formula; space group; system; method; remark; result
ZrNi4Cu; F-43m; neutral Cu-on-Zr antisite, 24-atom cell; r2SCAN+SOC; -; density of states within about 0.4 eV of the Fermi level 0.884 states/eV per atom
SrAgO2; P4/mmm; S substituting for O, 1 in 16; PBEsol; -; density of states within about 0.4 eV of the Fermi level 0.179 states/eV per atom
SrAu2ZnSn; I-4m2; Cu(Zn) center, substituted fraction x = 1/5; LDA; -; density of states within about 0.4 eV of the Fermi level 0.439 states/eV per atom
TiNbAu8; P4/m; -; r2SCAN; -; bulk modulus 163 GPa
Mg2Rh2Si; P4/mbm; (100) surface, 9.1 Å film; PET-OMat-S (machine-learned potential); -; surface energy 1.7 J/m2
orthorhombic bismuth iron oxide; -; (001) face, slab thickness = 8.1 Å; HSE06; "not the ground state; doubtful"; calculated band gap 1.4 eV
CsRb4Br5; I4/mmm; (110) face, slab thickness = 13.9 Å; HSE06; -; ionization energy 6.5 eV
FrK2CrO4; I-42m; (100) face, slab thickness = 15.9 Å; PBEsol; -; surface energy 0.3 J/m2